Calculated properties

Formula & Symmetry & Theory & Bulk modulus [GPa] \\
\hline
Hg1 Mn5 Se2 Te4 & P3m1 & PET-OMat-S (machine-learned potential) & 35 \\